With r²SCAN, we obtain for CaCdCu4O6 (Pmm2) a computed energy gap of 0.00 eV.
Calculations on Cs1 Rh1 S2 (R3m) with BEEF-vdW yield a computed energy gap of 1.12 eV.